1. Ti₂CoNiPt₄Al₄ in Cm: r2SCAN+rVV10 calculated band gap 0.0 eV
2. La₃YGa₄ in P4/mmm, neutral Ga_La defect (8-fold site), 32-atom cell: PBEsol density of states within about 0.4 eV of the Fermi level 0.670 states/eV per atom
3. K₃NaP₂O₆F₂ in P3̄m1, neutral Liᵢ defect, 28-atom cell: HSE06 calculated gap between filled and empty levels 0.000 eV
4. YRh₄Ga₆ in P6̄m2: r2SCAN+rVV10 density of states within about 0.4 eV of the Fermi level 0.376 states/eV per atom
5. Mg₃Y₃Ir₂Zn in P31m, Zr_Y defect, 1 in 9: HSE06 substitution energy 0.5 eV
6. TaNi5 in Cmmm, (100) surface, 7.2 Å film: r²SCAN surface energy 2.7 J/m2
7. Bi4Sb2SeTe8 in P3m1, neutral Sb interstitial, 45-atom cell, from the pure elements: r2SCAN+D3(BJ) formation energy 2.4 eV
8. Pb3Sn2S4Se in Imm2: HISS calculated widest gap near the Fermi level 0.383 eV, calculated gap between filled and empty levels 0.383 eV
9. USi₂ in I4₁/amd: optB86b-vdW calculated band gap 0.0 eV
10. Mg₂Hf₃ZrIn₂ in Fmmm: r2SCAN+SOC (remark: doubtful: it includes the strain energy of another functional's geometry) energy of mixing from MgZr2In and MgHf2In in the P4/mmm structure -1.385 meV/atom
11. CsH5P2O8 in P-1: r2SCAN50 calculated widest gap near the Fermi level 10.88 eV, calculated gap between filled and empty levels 10.88 eV
12. Zr₄Sn₂CN(112̄0) surface in P3̄m1, 6.6 Å film: r²SCAN density of states within about 0.2 eV of the Fermi level 0.598 states/eV per atom
13. Cu₂SnSiF₁₂ in P1̄: PBEsol (remark: doubtful: two programs disagree under PBEsol) net magnetic moment 0.0 μB/atom
14. Zr₄N₃ in P1̄, C_N defect (site 1 of 2), 1 in 12: HSE06 density of states within about 0.4 eV of the Fermi level 0.297 states/eV per atom
15. Nb₉AlB₁₇ in C2/m, far pair: PBEsol density of states within about 0.4 eV of the Fermi level 0.340 states/eV per atom, interaction energy of the pair (negative for attraction) -0.383 eV
16. BaZn₂AlSn in I4mm: HSE12+SOC calculated band gap 0.0 eV